C on O's site with added H near the interface of amorphous Al2O3 on β-Ga2O3(-201), 3.4 Å into the β-Ga2O3 from interface 1
functional: DFT (r2SCAN)
remark: one site in one model; includes a wider rearrangement of the stack; an unsure charge correction; its depth differs with its charge; the passivant doesn't stay bonded at the defect; not checked against measurements
binding energy (positive if bound) relative to interstitial H 4.3 Å into the β-Ga2O3 (Fermi level at the VBM of β-Ga2O3): -0.56 eV